Calculated properties

compound, symmetry, case, method, remark, result
Mg2ZrO4, I41/amd, -, DFT-HSE06, -, theoretical largest energy gap near the Fermi level 6.216 eV; theoretical occupied-unoccupied gap 6.216 eV
tetragonal Mg₂SnSiN₄, I4̄2m, "point defect Al_Si, sublattice concentration 1/5", DFT-r2SCAN, -, a-axis lattice constant 4.517 Å; c 9.577 Å; mean dopant–neighbour distance over the 4 closest atoms 1.887 Å; change in cell volume per atom 1.235 %
rhombohedral B₅PAs₃Sb, R3m, -, MS-PBEl, -, m_h* (harmonic average over directions) 0.302 m_e
rhombohedral Mn₂CrGeS₆, R3, "neutral point defect Geᵢ, 30-atom supercell, elemental reference states", DFT-r2SCAN, doubtful, defect formation enthalpy ΔH_f 0.55 eV
orthorhombic Ni₃PtAg₅, Imm2, -, EAM (force field), -, isotropic shear modulus μ (Hill approximation) 41.70 GPa; Hill Young's modulus E_H 112.6 GPa; highest zone-center phonon frequency of the computed cell 207.2 cm-1; energy relative to the composition-weighted average of Ni₄Ag₅ and Pt₄Ag₅ in their I4/mmm forms 0.641 meV atom⁻¹; Hill-averaged Poisson ratio 0.350; longitudinal sound velocity v_l (polycrystalline) 4.007 km/s
cubic Ti₂MoNi, Fm3̄m, -, DFT-PBEsol, -, mean atomic volume 14.0 Å^3/atom
trigonal YPdAs, P31m, "neutral point defect V_As (next to 3 Pd and 6 Y), periodic cell with 27 atoms", DFT-PBEsol, doubtful, total spin moment per cell 0.131 μB; maximum site-projected spin moment 0.006 μB
cubic CdPo (cadmium polonide), F4̄3m, "neutral point defect Cdᵢ, supercell size: 32 atoms, chemical potential limit: Cd-rich", WC, doubtful: it includes the strain energy of another functional's geometry, defect formation enthalpy ΔH_f 1.34 eV